Calculated properties

YAuO3 (space group R-3c) by DFT-PBEsol → formation energy -1.65 eV per atom
TaW3S7Te (space group P3m1), +3% uniaxial strain along [11-20], other dimensions held by rev-vdW-DF2 → theoretical VBM–CBM gap 0.00 eV
Zr2Nb2CN (space group P3m1), on the lattice of Ta2Nb2CN by DFT-PBEsol → N(E) within ~0.2 eV of EF 0.592 states/eV per atom
MgHg4S5 (space group P3m1), -3% uniaxial strain along [1-100] by ωB97X → theoretical VBM–CBM gap 5.17 eV
CaLaBiZrO6 (space group R3), on the lattice of SrLaBiZrO6 by DFT-PBEsol → median energy of optical transitions 6.711 eV
Cd2Zn2SeTe3 (space group P-4m2) by Stillinger-Weber (force field) → K0 52 GPa
CoPtNi (space group P3m1), +3% biaxial strain in the (11-20) plane by DFT (LDA) → N(E) within ~0.2 eV of EF 1.251 states/eV per atom, ⟨vF⟩ 3.107 10⁵ m/s, degree of spin polarisation around EF -70.31 %, largest atomic spin magnetic moment 1.815 μ_B
ZrRhP (space group Pnma) by OFR2 (remark: doubtful: it includes the strain energy of another functional's geometry) → formation energy -1.32 eV per atom
YNbSe4 (space group I41/a) by DFT (r2SCAN) → theoretical VBM–CBM gap 0.70 eV
cubic ZrO2 (space group Fm-3m) by SOGGA11 → formation energy -2.98 eV per atom [experiment: ZrO2 (monoclinic, P21/c): formation enthalpy -258.5 kcal/mol, or -3.737 eV/atom (298 K)]
NbWMo (space group C2/m), at 16 GPa by SCAN → N(E) within ~0.2 eV of EF 0.440 states/eV per atom
Ca2ZrSnO6 (space group Pmm2) by DFT-PBEsol → theoretical VBM–CBM gap 3.22 eV